We ran GGA-PBEsol on neutral Te on the Sc site (Te_Sc) in a sheet of ScGeSbTe4 (28-atom cell, from the pure elements) (remark: doubtful) and found that its formation energy is 2.67 eV.
We ran WC on neutral H in an interstitial position (H_i) in MgCdZnO3 (Cm) (under +1% of biaxial strain in the (11-20) plane, 24-atom cell, from the pure elements) (remark: doubtful: it includes the strain energy of another functional's geometry) and found that its formation energy is 1.17 eV.
We ran GGA-PBE on a neutral Y vacancy (V_Y) in cubic Laves phase YIr2 (24-atom cell, Y-rich) (remark: doubtful: it includes the strain energy of another functional's geometry) and found that its formation energy is 4.03 eV.
We ran GGA-PBE on a neutral Ta vacancy (V_Ta) in TaWS2Se2 (P3m1) (24-atom cell, from the pure elements) (remark: doubtful: it includes the strain energy of another functional's geometry) and found that its formation energy is 4.12 eV.
We ran r²SCAN on neutral Si on the Co site (Si_Co) (site 2 of 2) in TiVCo2Si2 (Pmn2_1) (24-atom cell, from the pure elements) and found that its formation energy is 0.62 eV.
We ran DFT-LDA on a neutral Ir vacancy in WRuIr2O8 (Cmmm) (24-atom cell, from the pure elements) (remark: doubtful: it includes the strain energy of another functional's geometry) and found that its formation energy is 1.39 eV.
When neutral Si on the Ge site (Si_Ge) (site 1 of 5) in SiGe (Cm) (30-atom cell, Ge-rich) is calculated with PET-OMat-S (machine-learned potential), the formation energy is -0.05 eV.
We ran DFT-LDA on neutral Cr on the vanadium site (Cr_V) in CrVS4 (P-6m2) (24-atom cell, from the pure elements) (remark: doubtful: it includes the strain energy of another functional's geometry) and found that its formation energy is 0.55 eV.
When a neutral N vacancy (V_N) (site 2 of 4) in Zn2GeSiN4 (Pc) (32-atom cell, from the pure elements) is calculated with revPBE+D3 (remark: doubtful: it includes the strain energy of another functional's geometry), the formation energy is 4.17 eV.
We ran DFT-LDA on neutral In on the Al site (In_Al) in In2GaAlAs4 (Pmm2) (32-atom cell, from the pure elements) (remark: doubtful: it includes the strain energy of another functional's geometry) and found that its formation energy is 0.31 eV.
We ran r2SCAN+D3(BJ)-ATM on neutral S on the Se site (S_Se) (site 3 of 3) in In3GaSe3S (P3m1) (32-atom cell, from the pure elements) (remark: doubtful: it includes the strain energy of another functional's geometry) and found that its formation energy is -0.23 eV.
We ran r²SCAN on neutral Cu on the In site (Cu_In) in delafossite copper indium oxide (28-atom cell, from the pure elements) and found that its formation energy is 3.10 eV.
We ran PET-OMat-S (machine-learned potential) on a neutral Ge vacancy (V_Ge) in Ta4GeC3 (P-43m) (64-atom cell, from the pure elements) and found that its formation energy is 1.56 eV.
When a neutral As vacancy (site 1 of 5) in Al6PAs5 (Cm) (24-atom cell, from the pure elements) is calculated with PET-MAD-S 1.6 (machine-learned potential), the formation energy is 4.22 eV.
We ran SevenNet-l3i5+D3(BJ) (machine-learned potential) on the neutral F self-interstitial (F_i) in rubidium hexafluorobismuthate (R-3) (under +2% of biaxial strain in the (0001) plane, 24-atom cell, from the pure elements) and found that its formation energy is 0.42 eV.
When neutral Cu in an interstitial position (Cu_i) in hafnium(IV) nitride (I-43d) (28-atom cell, N-rich) is calculated with GGA-PBEsol, the formation energy is 2.18 eV.
When neutral F in an interstitial position (F_i) in TiSn2Se6 (P-3m1) (36-atom cell, from the pure elements) is calculated with PBE+D3(BJ) (remark: doubtful: the cell, or its vacuum, may be too small for this result), the formation energy is -1.58 eV.
We ran r²SCAN on a neutral Rh vacancy (V_Rh) in RhPb2 (I4/mcm) (24-atom cell, Rh-rich) (remark: doubtful: it includes the strain energy of another functional's geometry) and found that its formation energy is 0.37 eV.
We ran GGA-PBEsol on a neutral H interstitial in Zr2Ti3N5 (R-3m) (40-atom cell, from the pure elements) and found that its formation energy is 1.68 eV.
When a neutral Se-on-S antisite in WMoS2Se2 (P-6m2) (24-atom cell, from the pure elements) is calculated with rev-vdW-DF2, the formation energy is 0.58 eV.
We ran r²SCAN on a neutral C vacancy (V_C) in rhodochrosite (manganese carbonate) (R-3c) (40-atom cell, from the pure elements) and found that its formation energy is 5.13 eV.
When a neutral Al vacancy (site 5 of 5) in GaAl5P6 (P3m1) (36-atom cell, from the pure elements) is calculated with r²SCAN (remark: doubtful: it includes the strain energy of another functional's geometry), the formation energy is 5.63 eV.
We ran WC on a neutral K interstitial in KNaTe (Pnma) (24-atom cell, from the pure elements) and found that its formation energy is 1.90 eV.
We ran r²SCAN on the neutral Zr self-interstitial (Zr_i) in rocksalt zirconium carbide (54-atom cell, Zr-rich) and found that its formation energy is 9.50 eV.
When a neutral Sb vacancy (V_Sb) (site 2 of 2) in Bi2Sb2Se3Te3 (Cm) (30-atom cell, from the pure elements) is calculated with PET-OMAD-S (machine-learned potential) (remark: doubtful: it includes the strain energy of another functional's geometry), the formation energy is 2.08 eV.
We ran r2SCAN+rVV10 on a neutral Ti vacancy (V_Ti) in Hf2TiC3 (P-3m1) (24-atom cell, from the pure elements) (remark: doubtful: it includes the strain energy of another functional's geometry) and found that its formation energy is 9.68 eV.
We ran optB88-vdW on neutral S on the W site (S_W) (site 3 of 3) in NbW3S7Se (P3m1) (36-atom cell, from the pure elements) (remark: doubtful: it includes the strain energy of another functional's geometry) and found that its formation energy is 5.25 eV.
When a neutral Be vacancy (V_Be) (site 3 of 3) in Be10HfZr (P6/mmm) (36-atom cell, from the pure elements) is calculated with GGA-PBEsol (remark: doubtful: it includes the strain energy of another functional's geometry), the formation energy is 2.59 eV.
We ran optB86b-vdW on a neutral H interstitial in FeB-type TiSi (Pnma) (32-atom cell, Si-rich) (remark: doubtful: it includes the strain energy of another functional's geometry) and found that its formation energy is 0.16 eV.
When a neutral O vacancy (site 4 of 8) in Ga3AlGeO8 (Cm) (26-atom cell, from the pure elements) is calculated with GGA-PBEsol, the formation energy is 4.29 eV.
We ran PET-OMat-S (machine-learned potential) on a neutral C vacancy (next to 6 Ta) in TiTaC2 (R-3m) (32-atom cell, from the pure elements) and found that its formation energy is 0.49 eV.
We ran r²SCAN on a neutral Si vacancy (site 2 of 2) in GeSi3O8 (Cmmm) (24-atom cell, from the pure elements) and found that its formation energy is 14.99 eV.